Computed values

| Formula | Symmetry | System | Functional | Density of states within about 0.4 eV of the Fermi level [states/eV per atom] |
|---|---|---|---|---|
| tetragonal GaCuZrGe | P4/nmm, tetragonal | Li_Cu center, 1 in 8 | DFT (r2SCAN) | 0.462 |